Calculated properties

We ran r2SCANh on NaCu3O2 [Ibam] and found that its enthalpy of formation is -0.80 eV/atom.

We ran DFT (r2SCAN) on Zr3PbC [Pnma] and found that its enthalpy of formation is -0.55 eV/atom.

We ran r2SCAN+rVV10 on Tl7AlSb8 [F-43m] and found that its enthalpy of formation is 0.10 eV/atom.

We ran r2SCAN+rVV10 on Rb4OI [P4/nmm] and found that its enthalpy of formation is -1.13 eV/atom.

When ScSbS3 [Pnma] is calculated with hybrid DFT (HSE06), the enthalpy of formation is -1.21 eV/atom.

We ran DFT (r2SCAN) on LiLaNi2Pb2 [P-3m1] (NM calculation) and found that its enthalpy of formation is -0.30 eV/atom.

We ran DFT (r2SCAN) on Cu2ZnSiSeS3 [Pc] and found that its enthalpy of formation is -0.62 eV/atom.

When ilmenite CoMnO3 is calculated with r2SCAN+U, the enthalpy of formation is -1.68 eV/atom.